{"formula": "the transition state of the gas-phase protolysis Ta(CH3O)I4 + CH3OH → Ta(CH3O)2I3 + HI", "case": "singlet path", "xc": "ωB97X-D3(BJ)", "d(Ta–I) of the breaking bond [Å]": 3.07, "order of the breaking tantalum-iodine bond from Mayer analysis": 0.47, "d(H–O) of the breaking bond [Å]": 1.51, "order of the breaking hydrogen-oxygen bond from Mayer analysis": 0.16, "Ta-O distance (forming bond) [Å]": 1.97, "Ta–O Mayer bond order (forming bond)": 0.86}